We ran ωB97X-D3(BJ) on gaseous Cu(NEtMe) (name: (ethylmethylamido)copper) and found that its Hirshfeld atomic charge of Cu is 0.36 e and its net charge on the NEtMe moiety from Hirshfeld population analysis is -0.36 e.
When gaseous CuH2 (name: copper dihydride) is calculated with ωB97X-D3(BJ), the Hirshfeld atomic charge of Cu is 0.32 e, the q$_{Hirshfeld}$ per H atom is -0.16 e, the unpaired spin population on copper from Hirshfeld analysis is 0.54 and the Hirshfeld spin population ρ$_{spin}$ of each H is 0.23.
We ran ωB97X-D3(BJ) on gaseous Cu(OH)2 (name: dihydroxocopper) and found that its Hirshfeld atomic charge of Cu is 0.60 e, its net Hirshfeld charge per coordinated OH group is -0.30 e, its unpaired spin population on copper from Hirshfeld analysis is 0.57 and its spin population of each hydroxido ligand (Hirshfeld) is 0.22.
When gaseous Cu(CNMe) (name: (methyl isocyanide)copper) is calculated with ωB97X-D3(BJ), the Hirshfeld atomic charge of Cu is -0.12 e, the Hirshfeld charge on the methyl isocyanide ligand is 0.12 e, the unpaired spin population on copper from Hirshfeld analysis is 0.93 and the Hirshfeld spin population on the methyl isocyanide ligand is 0.07.
When gaseous CuH⁺ (doublet, cation of: copper monohydride) is calculated with ωB97X-D3(BJ), the Hirshfeld atomic charge of Cu is 0.96 e, the Hirshfeld atomic charge of H is 0.04 e, the unpaired spin population on copper from Hirshfeld analysis is 0.64 and the unpaired spin population on hydrogen from Hirshfeld analysis is 0.36.
We ran ωB97X-D3(BJ) on gaseous CuCl(NH3)⁺ (doublet, cation of: amminechlorocopper) and found that its Hirshfeld atomic charge of Cu is 0.65 e, its Hirshfeld atomic charge of Cl is 0.00 e, its stockholder (Hirshfeld) charge on the ammine group is 0.34 e, its unpaired spin population on copper from Hirshfeld analysis is 0.44, its unpaired spin population on chlorine from Hirshfeld analysis is 0.54 and its Hirshfeld spin population on the NH3 ligand is 0.01.
We ran ωB97X-D3(BJ) on gaseous Cu(NMe2) (name: (dimethylamido)copper) and found that its Hirshfeld atomic charge of Cu is 0.38 e and its Hirshfeld charge on the NMe2 ligand is -0.38 e.
We ran ωB97X-D3(BJ) on gaseous Cu(nacnac)(PH3) (name: (N,N'-dimethyl-2,4-pentanediiminato)(phosphine)copper) and found that its Hirshfeld atomic charge of Cu is 0.31 e, its Hirshfeld charge on the N,N'-dimethyl-2,4-pentanediiminato ligand is -0.38 e and its Hirshfeld fragment charge q(phosphine) is 0.07 e.
When gaseous Cu(O2CH)⁺ (doublet, cation of: (formato)copper) is calculated with ωB97X-D3(BJ), the Hirshfeld atomic charge of Cu is 0.96 e, the Hirshfeld charge on the formato ligand is 0.04 e, the unpaired spin population on copper from Hirshfeld analysis is 0.47 and the Hirshfeld spin population on the formato ligand is 0.53.